Computed values

compound, symmetry, case, method, remark, result
NaHg, R-3m, -, PET-OMAD-S (machine-learned potential), -, ΔE (vs. Cmcm phase) 71.93 meV per atom
lanthanum monogermanide, No. 216, -, PET-MAD-S 1.6 (machine-learned potential), -, ΔE (vs. Cmcm phase) 808.7 meV per atom
PtCe, No. 166, -, PET-OMat-S (machine-learned potential), -, ΔE (vs. Cmcm phase) 678.8 meV per atom
scandium disilicide, No. 139, -, LDA (VWN), doubtful: it includes the strain energy of another functional's geometry, ΔE (vs. Cmcm phase) 242.0 meV per atom
ferroelectric lithium tantalate, No. 161, -, DFT (PBEsol), -, ΔE (vs. Cmcm phase) -190.7 meV per atom
V3C, No. 59, -, r²SCAN+rVV10, doubtful: it includes the strain energy of another functional's geometry, ΔE (vs. Cmcm phase) 37.87 meV per atom
ZnCa, No. 123, -, DFT-LDA, doubtful: it includes the strain energy of another functional's geometry, ΔE (vs. Cmcm phase) 4.04 meV per atom
tin selenide, No. 216, -, MACE-MPA-0 (machine-learned potential), doubtful: it includes the strain energy of another functional's geometry, ΔE (vs. Cmcm phase) 223.0 meV per atom
CuO2, I41/amd, -, SevenNet-0 (machine-learned potential), doubtful: it includes the strain energy of another functional's geometry, ΔE (vs. Cmcm phase) 2.14 meV per atom
hafnium digermanide, No. 139, -, M06-SX, doubtful: it includes the strain energy of another functional's geometry, ΔE (vs. Cmcm phase) 281.7 meV per atom
CuLa3, No. 44, -, BEEF-vdW, doubtful: it includes the strain energy of another functional's geometry, ΔE (vs. Cmcm phase) 48.35 meV per atom
NiCaSi2, No. 166, -, SCAN, doubtful: it includes the strain energy of another functional's geometry, ΔE (vs. Cmcm phase) 23.77 meV per atom
oxygen, No. 63, starting from the P-1 structure, DFT-LDA, -, ΔE (vs. Cmcm phase) -0.01 meV per atom
CeGa, Pm-3m, -, r²SCAN+SOC, doubtful: it includes the strain energy of another functional's geometry, ΔE (vs. Cmcm phase) 43.51 meV per atom
Al2PtEu, No. 166, -, r2SCAN meta-GGA, -, ΔE (vs. Cmcm phase) 74.37 meV per atom; polycrystalline Poisson's ratio ν (Hill average) 0.246; aggregate compressional wave velocity VP 4.121 km s⁻¹; vt (polycrystal) 2.393 km s⁻¹; elastic Debye temperature θD 283.4 K